First-principles data

We ran transition-state theory on ωB97M-V//r²SCAN+rVV10 on the reaction O-H* + Ru(tmm)(CO)3 → O-Ru(CO)3(tmm·H)* (Ru(tmm)(CO)3 = tricarbonyl(trimethylenemethane)ruthenium) at a full inhibitor layer of acetylacetone (enol) (bound by Hacac + OH* → C5H7O2* + H2O; 3.6 per nm²), less one molecule per cell, on a-Al<sub>2</sub>O<sub>3</sub> slab with 7.2 surface OH per nm² (10 Pa gas pressure, 1.11 nm² cell) (remark: not checked against measurements; an unconfirmed saddle; one patch of a glass that a learned potential made; the product can fall back, so it assumes a further step that takes 1 s; the slab has a lower form; with estimated vibrations) and found that its log10 of the net rate per site in s⁻¹ at 150 °C, ignoring competing reactions is -18.4, its log10 of the net rate per site in s⁻¹ at 250 °C, ignoring competing reactions is -16.6 and its log10 of the net rate per site in s⁻¹ at 350 °C, ignoring competing reactions is -16.2. We ran ωB97M-V//ωB97X-D3(BJ) on the gas-phase dissociative ionization e⁻ + SnCpMe3 → SnCpMe2⁺ + CH3 + 2 e⁻ (remark: not checked against measurements) and found that its thermodynamic threshold energy at 0 K is 8.83 eV. When the aqueous reaction H2O2 + H8Si4 (SMILES [SiH2]1[SiH2][SiH2][SiH2]1) → H2O + H8OSi4 (SMILES O1[SiH2][SiH2][SiH2][SiH2]1) (un-ionized molecules at 1 M in pure water, without explicit solvation) is calculated with LC-ωPBE-D3(BJ)/SMD//B3LYP-D4 (remark: checked against only a few measurements), the reaction Gibbs energy Δ<sub>r</sub>G at 25 °C is -512.4 kJ/mol. We ran LAK on r²SCAN geometries on an In atom (bonded to 5 O; 2.80 Å from the defect) at an O vacancy (charge +2; the missing O was bonded to 2 In and 1 Ga; nearest metals In at 2.1 Å, Ga at 2.4 Å, In at 2.8 Å, In at 3.1 Å and In at 3.5 Å) in amorphous In-Ga oxide (In:Ga = 3:1) (remark: such values missed their lab check, which had only other elements; a learned potential made the glass; includes a lasting rearrangement of the glass) and found that its ¹¹⁵In nuclear quadrupole coupling constant (C_Q) is -337 MHz. When the gas-phase electron–GeF<sub>4</sub> collision process yielding the GeF<sub>3</sub>⁺ fragment ion, a neutral F atom and 2 free electrons is calculated with r²SCAN-D4//ωB97X-D3(BJ) (remark: not checked against measurements), the thermodynamic threshold energy at 0 K is 15.37 eV. When gaseous Mo(EtCp)(CO)(NO)⁺ (doublet, cation of: carbonyl(ethylcyclopentadienyl)(nitrosyl)molybdenum) is calculated with ωB97X-D3(BJ), the zero-point vibrational energy is 4.314 eV. When SiI<sub>3</sub>CH<sub>3</sub>* → SiI<sub>2</sub>CH<sub>3</sub>* + I* on the Si-terminated NbSi<sub>2</sub>(10-12) surface is calculated with harmonic transition-state theory on optB88-vdW//rev-vdW-DF2 (remark: the same calculation in rev-vdW-DF2 missed its lab check on barriers), the log10 k<sub>b</sub> (s⁻¹ per site, unit coverages) at 300 °C is -1.8 and the log₁₀ of the surface reaction probability per collision from the gas phase at 300 °C is -0.3. When an In atom (bonded to 5 O at 2.03 to 2.23 Å) in a-InGaZnO (In:Ga:Zn = 2:1:2) (defect-free quenched configuration #4) is calculated with HSE06 on r²SCAN geometries (remark: such values missed their lab check, which had only other elements; a learned potential made the glass), the ¹¹⁵In nuclear quadrupole coupling constant (C_Q) is -169 MHz.